{"compound": "(21-31) twin boundary in hcp Ru with Pd solute", "system": "most stable site, one solute atom per 0.93 nm²", "method": "r2SCAN", "shortest Pd-Ru distance from the solute [Å]": 2.61, "Q_Bader(Pd solute) [e]": -0.30, "V_Vor(Pd solute) [Å^3]": 15.4}